We ran r²SCAN on a (10-10)-oriented surface of TiPo [P63/mmc, no. 194] (6.5 Å thick film) and found that its calculated band-gap energy is 0.00 eV.
We ran r²SCAN on the (10-10) surface of ZrRh3Ge2 [P63/mmc] (7.3 Å film) and found that its surface energy γ is 1.94 J/m2.
We ran LDA on the (11-20) surface of U2AsN2 [P-3m1] (7.6 Å film) and found that its density of states within about 0.2 eV of the Fermi energy is 1.932 states/eV per atom, its electron spin polarization in an energy window around E_F is 69.57 % and its largest atomic spin magnetic moment is 0.927 Bohr magnetons.
When Zr3C2Sn [P63/mmc, no. 194] is calculated with HSE06, the density of states within about 0.4 eV of the Fermi energy is 0.222 states/eV per atom.
We ran r2SCAN+SOC on the neutral Li interstitial in Ga8N3P3Sb2 [Pm, no. 6] (vs. pure elements, 32 atoms/cell) (remark: doubtful: it includes the strain energy of another functional's geometry) and found that its formation energy is -0.75 eV.
When a (11-20)-oriented surface of RbScHgBr6 [P312, no. 149] (3.5 Å thick film) is calculated with HSE06, the ionization energy is 7.61 eV.
We ran r²SCAN on the neutral Mg vacancy in Li2MgZnN2 [R3m, no. 160] (supercell of 24 atoms) and found that its calculated largest energy gap near the Fermi level is 2.023 eV and its calculated gap between the highest occupied and lowest unoccupied levels is 0.000 eV.
When Pb substituting for Y (site 2 of 3) in Y3Sc2InN6 [Cm] (1 in 6) is calculated with HSE06 (remark: doubtful: it includes the strain energy of another functional's geometry), the substitution energy is 6.61 eV.